formula & space group & theory & DOS(E$_F$) [per eV per atom] \\
\hline
orthorhombic LaYPtCu & Amm2, no. 38 & DFT (r2SCAN) & 0.75 \\
monoclinic Rh$_3$Zn$_8$ & C2/m, no. 12 & DFT (r2SCAN) & 0.36 \\
tetragonal Sr$_2$Ir$_4$Sn$_3$Ge & P-4m2, no. 115 & DFT (r2SCAN) & 0.46 \\
orthorhombic La$_2$Pd$_3$In$_5$ & Cmc2$_1$, no. 36 & DFT (r2SCAN) & 0.54 \\